Computed values

| formula | symmetry | system | functional | calculated largest gap near E_F [eV] | calculated energy of the lowest unoccupied state relative to the highest occupied state [eV] |
|---|---|---|---|---|---|
| tetragonal Cd2GeSe4 | I-4 | neutral O interstitial (O(i)), 35-site supercell | HSE06 | 1.936 | 1.936 |